r2SCAN molecular dynamics gives a recoiling N atom in Si3N4 (β-Si3N4 structure, on a threefold axis, bonded to 3 Si, 182-atom cell at 0 K, kicked about 3° off [0001], 87° from pointing at a bonded neighbour, on a line that passes 0.1 Å from the N atom 2.9 Å ahead, one trajectory after a recoil of 17.2 eV) a final number of nitrogen vacancies (V_N) of 1, a final number of silicon vacancies (V_Si) of 0.00, a final count of defect atoms (interstitials + shifted atoms + antisites) of 2, a number of atoms relocated to another lattice site of their own species of 1 and a final distance of the primary recoil atom from its original lattice site of 2.7 Å.